Computed values

## BaSrZrRuO6 (Cm, #8)
PBE results
mean distance from Ba to its 8 nearest neighbours: 2.733 Å
mean distance from Sr to its 8 nearest neighbours: 2.638 Å

## yttrium nickel borocarbide (I4/mmm, #139)
r²SCAN results
density of states within about 0.2 eV of the Fermi level: 0.482 states/eV per atom